First-principles data

crystal, symmetry, method, computed band gap Eg [eV]
Hf3 Pd2, "I4/mmm, No. 139", BLYP, 0.00